Simulation summary

Within BLYP, the (100) surface of D022 VPd3 (I4/mmm) (5.7 Å film) (remark: not the ground state) is found to have a density of states within about 0.2 eV of the Fermi level of 1.328 states/eV per atom, a spin polarisation near the Fermi level of 68.27 % and a largest spin moment on one atom of 2.076 μB.